Calculated properties

r²SCAN+rVV10 run on pristine TiN(100), reaction BuCCH → C6H9* + H* (by C-H scission, with the H going to the surface's N; BuCCH = 1-hexyne), 1.16 nm² supercell (remark: not checked against measurements) finished: reaction energy (from the separated reactants to the adsorbed products) = -0.30 eV